According to rev-vdW-DF2//r2SCAN+rVV10, the reaction HF(g) → HF(surface, split or whole) on rearranged, initially bare monoclinic HfO₂(001) surface at an adsorbed HF coverage of 17.1 nm⁻² (surface unit cell of 1.05 nm²) (remark: not checked against measurements; a rebuilt layer, which a real surface needn't reach) has a mean energy of reaction for building up this coverage from zero of -1.35 eV and an avg. reaction energy, initial coverage 11.4 nm⁻², final coverage as stated of -0.90 eV.